First-principles data

Calculations on an O atom (bonded to 1 Ga and 2 Zn at 1.79 to 1.96 Å) in a-InGaZnO4 (cooling rate 270 K/ps) (defect-free, melt-quenched sample 7) with HSE06 on r²SCAN geometries (remark: such values missed their lab check; a learned potential made the glass) yield a ¹⁷O QCC (C_Q) of 5.73 MHz.